Crystal  Case  Theory  Remark  Lower limit of log10 of the uptake rate on oxidised W over that on SiOCH at 150 °C  Upper limit of log10 of the uptake rate on oxidised W over that on SiOCH at 150 °C
amorphous WO3 with 4.1 OH per nm² (a model of tungsten's native oxide) versus methylated amorphous SiO2 (a model of SiOCH), with 2.8 Si-CH3 and 1.4 OH per nm²  initial uptake of bis(ethylcyclopentadienyl)ruthenium after the inhibitor trimethoxy(propyl)silane (100 Pa; a full layer wherever it stays), p_precursor = 10 Pa  transition-state theory on rev-vdW-DF2//r2SCAN+rVV10 (no better than guessing on published processes)  this method missed its lab check on sticking probabilities; first steps on ideal surfaces, not a film's selectivity; one patch of a glass that a learned potential made; the limits are for a further step that takes 1 s or no time; the slab may have a lower form; this approach missed its lab check on selectivity; uptake on SiOCH may be too high; uptake on oxidised W is rough  -17.2  -14.2